When a full inhibitor layer of HCOOH (bound by HCOOH + OH* → CHO2* + H2O) on a-Al$_{2}$O$_{3}$ (7.2 OH/nm²) (1.11 nm² cell, 4.5 molecules per nm²) is calculated with rev-vdW-DF2//r2SCAN+rVV10 (remark: r2SCAN+rVV10 missed its lab check on layers' densities and losses; one patch of a glass that a learned potential made; sensitive to the site; the slab has a lower form), the average ΔE of reaction per molecule is -0.32 eV and the ΔE$_{rxn}$ for re-adsorbing the most weakly bound molecule is 0.05 eV.

We ran optB88-vdW//r2SCAN+rVV10 on a full inhibitor layer of octylphosphonic acid (bound by OctPO3H2 + OH* → PC8H18O3* + H2O) on a-SiO$_{2}$ (4.1 OH/nm²) (1.45 nm² cell, 4.1 molecules per nm²) (remark: r2SCAN+rVV10 missed its lab check on layers' densities and losses; one patch of a glass that a learned potential made; the slab has a lower form) and found that its average ΔE of reaction per molecule is -1.10 eV and its ΔE$_{rxn}$ for re-adsorbing the most weakly bound molecule is -1.24 eV.

When a full inhibitor layer of trimethoxy(phenyl)silane (bound by SiPh(OMe)3 + H* → SiC8H11O2* + CH4O) on amorphous HfO2 with 6.7 OH per nm² (1.19 nm² cell, 2.5 molecules per nm²) is calculated with optB88-vdW//r2SCAN+rVV10 (remark: r2SCAN+rVV10 missed its lab check on layers' densities and losses; one patch of a glass that a learned potential made; sensitive to the site), the average ΔE of reaction per molecule is -1.05 eV and the ΔE$_{rxn}$ for re-adsorbing the most weakly bound molecule is -1.00 eV.

We ran rev-vdW-DF2//r2SCAN+rVV10 on a full inhibitor layer of methanesulfonic acid (bound by MeSO3H → CH3SO3* + ½ H2) on bare Mo(110) surface (1.54 nm² cell, 5.9 molecules per nm²) (remark: r2SCAN+rVV10 missed its lab check on layers' densities and losses) and found that its average ΔE of reaction per molecule is -2.23 eV and its ΔE$_{rxn}$ for re-adsorbing the most weakly bound molecule is -1.47 eV.

We ran r2SCAN+rVV10 on a full inhibitor layer of butylamine (bound by BuNH2 → C4H10N* + ½ H2) on bare W(110) surface (1.48 nm² cell, 6.1 molecules per nm²) (remark: this method missed its lab check on layers' densities and losses; this form may be reached only by further steps) and found that its average ΔE of reaction per molecule is -1.59 eV and its ΔE$_{rxn}$ for re-adsorbing the most weakly bound molecule is -1.06 eV.

We ran rev-vdW-DF2//r2SCAN+rVV10 on a full inhibitor layer of 1-octanethiol (bound by OctSH + NH2* → C8H17S* + NH3) on NH$_{2}$/NH-terminated amorphous Si$_{3}$N$_{4}$ (4.3 NH$_{2}$/nm², 4.3 NH/nm²) (1.16 nm² cell, 3.4 molecules per nm²) (remark: r2SCAN+rVV10 missed its lab check on layers' densities and losses; one patch of a glass that a learned potential made; the slab has a lower form; this layer may not form) and found that its average ΔE of reaction per molecule is -0.52 eV and its ΔE$_{rxn}$ for re-adsorbing the most weakly bound molecule is -0.55 eV.